First-principles data

According to r2SCAN on HSE06 geometries, a Si_Al-O_N pair in Al1 N1 (charge +1, spin 1/2, about Cs symmetry, nucleus: N with 1 Si at 1.78 Å and 3 Al at 1.91 to 1.95 Å, 1.78 Å from the atom with the most spin) (remark: this charge is never the stable one; in a test radical the isotropic part was over 25% off the all-electron value) has an isotropic ¹⁴N hyperfine coupling a of 31.9 MHz and an axial ¹⁴N hyperfine coupling b (A∥ = a + 2b) of 3.72 MHz. According to PBEsol on HSE06 geometries, an Ag_Ga center in Ga1 N1 (charge -1, spin 1/2, about C3v symmetry, nucleus: N with 3 Ga at 1.92 to 1.93 Å and 1 Ag at 2.14 Å, with the most spin) has an isotropic ¹⁴N hyperfine coupling a of 22.3 MHz, an axial ¹⁴N hyperfine coupling b (A∥ = a + 2b) of 15.8 MHz, a quadrupole coupling eQVzz/h of ¹⁴N of 1.57 MHz and a net spin on the atom (in its Voronoi cell) of 0.326 electrons.